Calculated properties

a shorted capacitor of polar (Pca21) Hf0.5Zr0.5O2 (111) between Ir(111) electrodes, 6 cation planes thick, ordered alloy, fcc Ir strained to fit the film, abrupt single-domain model, polarization counted from cubic fluorite, polarized from bottom to top, with one O vacancy just under cation plane 6 from the bottom (by its place in the cubic fluorite), on a site that is threefold in the bulk, one per 45 Å², neutral cell | r2SCAN+rVV10 (remark: not checked against measurements; the vacancy moved to another sort of site, and these values are for that one) | VFE (uncorrected, relative to O2 at 0 K): 3.44 eV | electron donation from the defect to the bottom electrode (BE) atoms by Bader partitioning: 0.02 | electron donation from the defect to the top electrode (TE) atoms by Bader partitioning: 0.85
(0001)-oriented wurtzite AlN between shorted (111)-oriented aluminum electrodes, 8 cation planes thick, fcc Al strained to fit the film, abrupt single-domain model, polarized from bottom to top, with one N vacancy in the layer of cation plane 7 from the bottom, one per 58 Å², neutral cell | LDA on r2SCAN+rVV10 geometries (remark: not checked against measurements; an electrode reconstructed) | VFE (uncorrected, relative to N2 at 0 K): 5.41 eV